H/Si(001)-(2×1), H-covered everywhere but the reaction site, reaction H2Se(g) → SeH* + H* (dissociative adsorption) at the two atoms of one dimer (bare Si and bare Si), surface cell area 2.36 nm² by r2SCAN+rVV10 (remark: not checked against measurements) => precursor-state adsorption energy before reaction (negative = bound) -0.79 eV, energy of reaction, from isolated reactants to product -2.89 eV